According to DFT-r2SCAN, orthorhombic Fe2Co5Ge(100) in Pbam (7.3 Å film) has a density of states within about 0.2 eV of the Fermi level of 0.545 states/eV per atom, a spin polarisation near the Fermi level of -30.92 % and a largest spin moment on one atom of 3.235 μB.
According to DFT-PBEsol, cubic LaYRhCu in F-43m has a density of states within about 0.2 eV of the Fermi level of 0.671 states/eV per atom, a mean Fermi velocity of 5.269 10⁵ m/s, a shear modulus (Hill average) of 23.48 GPa, a Young's modulus (Hill average) of 64.61 GPa, an elastic constant C11 of 128.0 GPa and an elastic constant C12 of 66.06 GPa.
At the DFT-PBEsol level, tetragonal YFeCrSi2(100) in I-4m2 (5.8 Å film) shows a density of states within about 0.2 eV of the Fermi level of 0.676 states/eV per atom, a spin polarisation near the Fermi level of -11.81 % and a largest spin moment on one atom of 2.396 μB.
At the DFT-r2SCAN level, a (110)-oriented slab of ZrPd2In (about 9 Å thick, with Cd for the outermost In) shows a density of states within about 0.2 eV of the Fermi level of 0.528 states/eV per atom.
At the DFT-PBEsol level, monoclinic SrCuMnTe3(010) in P21/m (4.1 Å film) shows a density of states within about 0.2 eV of the Fermi level of 0.369 states/eV per atom, a spin polarisation near the Fermi level of 99.98 % and a largest spin moment on one atom of 3.771 μB.
At the DFT-PBEsol level, tetragonal RuIr4(110) in I4/m (12.8 Å film) shows a density of states within about 0.2 eV of the Fermi level of 1.086 states/eV per atom.
According to WC, the (100) surface of Y2Pt2In in P4/mbm (7.7 Å film) (remark: doubtful) has a density of states within about 0.2 eV of the Fermi level of 0.692 states/eV per atom.
At the DFT-PBEsol level, hexagonal Sc8Te(10-10) in P-62m (7.2 Å film) shows a density of states within about 0.2 eV of the Fermi level of 1.673 states/eV per atom.
At the DFT (LDA) level, tetragonal AgAl4 in I4/mmm (remark: doubtful) shows a density of states within about 0.2 eV of the Fermi level of 0.335 states/eV per atom.
At the DFT-r2SCAN level, a (100) film of Mg3Pt7 (about 14 Å thick ({110} on the underlying cubic axes), with Zn for the outermost Mg) shows a density of states within about 0.2 eV of the Fermi level of 0.613 states/eV per atom.
At the DFT-HSE06 level, cubic NbW2Mo(110) in Fm-3m (9.0 Å film) (remark: doubtful) shows a density of states within about 0.2 eV of the Fermi level of 0.548 states/eV per atom.
According to DFT-r2SCAN, the (110) surface of CoCu2Al2 in I4mm (6.3 Å film) has a density of states within about 0.2 eV of the Fermi level of 0.405 states/eV per atom and a largest spin moment on one atom of 1.539 μB.